Calculated properties

| Formula | Symmetry | Theory | Tr(κL)/3 at 300 K [W/m-K] | Mean κ_lat of the monoisotopic crystal at T = 300 K [W/m-K] |
|---|---|---|---|---|
| BeTe | F-43m | DFT-PBEsol | 86.55 | 177.6 |